Computed values

At the r2SCAN+rVV10 level, antipolar orthorhombic (Pbca) ZrO2 with Al on 6.25% of the cation sites, Ge on 3.12% of the cation sites and compensating vacancies on 1.56% of the O sites (stress-free, one quasi-random Zr29Al2GeO63 cell) (remark: not checked against measurements; the polar phase is strongly distorted) shows an energy relative to the polar orthorhombic Pca2_1 phase of 20.9 meV per formula unit.
According to rev-vdW-DF2, the band of the Si-O stretch of OH bonded to Si (mixed with the bend of OH bonded to Si; motion of the slab's own bonds; 3 modes per cell) at the reacting site before the step O-H* + SiPh(OMe)3 → O-SiPh(OMe)2* + MeOH on α-cristobalite SiO2(101) surface with 4.9 single silanol groups per nm² (slab model with a cell area of 1.6 nm²) (remark: not checked against measurements) has an infrared intensity per cell for polarization perpendicular to the surface of 230 km/mol.
At the RPBE//rev-vdW-DF2 level, the elementary step Ir(CH2CHCHCH2)* + * → Ir(CH2CHCCH2)* + H* on Ir(111) (remark: this method puts whole depositions too far uphill) shows a ΔrE for separately adsorbed species of 0.60 eV.
According to transition-state theory on PBEsol with r2SCAN+rVV10's prefactor, a single Cu atom adsorbed on clean GaN(10-10) (remark: the same calculation in r2SCAN+rVV10 missed its lab check on barriers) has a hopping rate per path in the easiest direction at 25 °C of 330 s⁻¹, a hopping rate per path in the easiest direction at 100 °C of 38000 s⁻¹, a hopping rate per path in the easiest direction at 250 °C of 8.4e+06 s⁻¹ and a hopping rate per path in the easiest direction at 400 °C of 1.7e+08 s⁻¹.
According to r2SCAN+rVV10, monoclinic (P21/c) ZrO2 with Al on 6.25% of the cation sites and compensating vacancies on 1.56% of the O sites (clamped to the polar phase's (111) plane at +3% biaxial strain, in its own lowest orientation, one quasi-random Zr30Al2O63 cell) has a crystal density of 5.784 g/cm^3 and an effective infrared-active mode frequency of 334 cm-1.
According to r2SCAN+rVV10, the reaction RuO4 → RuO3* + O* at a full inhibitor layer of acetic acid (bound by AcOH → C2H3O2* + ½ H2; 6.7 per nm²), less one molecule per cell, on clean (111) facet of Cu (1.48 nm² periodic slab model) (remark: the inhibitors move aside, over an unknown barrier) has an interatomic distance between the reacting ruthenium and oxygen atoms at the transition state of 2.78 Å, an interatomic distance between the reacting ruthenium and copper atoms at the transition state of 2.84 Å and an interatomic distance between the reacting oxygen and copper atoms at the transition state of 1.90 Å.
At the PBE0-D3(BJ)//ωB97X-D3(BJ) level, gaseous [LiI]2 (name: lithium iodide dimer) (remark: not checked against measurements) shows a first vertical ionization energy of 8.82 eV, an IE_ad (rearranged cation structure) of 8.22 eV, a vertical EA of 0.30 eV, an electron affinity (adiabatic, anion rearranged) of 0.45 eV and a vertical detachment energy of the rearranged anion of 1.62 eV.
At the r2SCAN+rVV10//rev-vdW-DF2 level, the reaction cyclo[CH2CH2CH2CHCH]* → cyclo[CH2CH2CHCHCH]* + H* on N-terminated ε-TaN(10-11) (remark: the same calculation in rev-vdW-DF2 missed its lab check) shows an intrinsic activation energy of the surface step, from the adsorbed reactant of 0.73 eV and an apparent activation barrier, referenced to the gas-phase reactant of -1.61 eV.